{"formula": "gas-phase dipolar dissociation e⁻ + Al(OAc) → Al⁺ + OAc⁻ + e⁻", "xc": "PBE0-D3(BJ)//ωB97X-D3(BJ)", "remark": "not checked against measurements", "reaction threshold energy from thermochemistry at 0 K [eV]": 8.19}
{"formula": "a-HfO2", "case": "one N2 molecule, at the bottleneck of one simulation cell, within a ring of 4 Hf and 4 O, centered 1.88 Å from the nearest atom of the unperturbed glass, shortest contact N···O 2.24 Å", "xc": "r2SCAN+rVV10", "remark": "a learned potential made the glass; bonds of the glass change; for the intact gas, which may also react with the glass; a lower path may be missing", "hop distance over the barrier [angstrom]": 3.2, "largest net atomic displacement in the glass network on barrier crossing [angstrom]": 1.2, "diffusion barrier of that individual hop from its less stable site, with coarser settings [eV]": 1.03, "E_m of that single hop from its lower-energy site (coarser settings) [eV]": 1.09}